DFT results

Q: What does DFT (r2SCAN) give for CaTi(PO$_{4}$)$_{2}$ (C2/c)?
A: The bulk over shear modulus is 1.52, the longitudinal sound speed is 6.86 km/s, the transverse sound speed is 4.06 km/s, the mean sound speed is 4.50 km/s, the Debye temperature is 583 K and the minimum lattice thermal conductivity is 1.6 W/(m K).